Simulation summary

Crystal, Symmetry, Case, Functional, Ionization energy [eV]
FeSi-type OsSi, No. 198, "(110)-oriented surface, Si termination above OsSi, from the bulk band edges", r²SCAN, 5.36
Al2 As1 Bi1, No. 122, "(001)-oriented surface, half a plane of Al termination above BiAs, from the bulk band edges", HSE06, 5.34
Ca1 Mg2 N2, No. 164, "(0001)-oriented surface, Mg termination above N, from the bulk band edges", HSE06, 3.43
O2 Te1, No. 2, "(101̄)-oriented surface, O termination above Te, from the bulk band edges", HSE06, 6.49
ordered GeTe₀.₈Se₀.₂, No. 12, "(111̄)-oriented surface, half a plane of Ge termination above Te, Ge and Se, from the bulk band edges", r2SCAN+rVV10, 4.29
ordered InAs₀.₂₅P₀.₇₅, No. 215, "(100)-oriented surface, half a plane of AsP termination above 2 In, from the bulk band edges", r2SCAN+rVV10, 5.33
Bi2 O7 Te2, No. 12, "(111̄)-oriented surface, BiO₂ termination above Te, from the bulk band edges", HSE06, 5.89
C14H16N2O8Zn, P-1, "(010) surface, ending in O over 2 H, half a plane of H, O and CH, from the bulk band edges", r2SCAN+rVV10, 6.57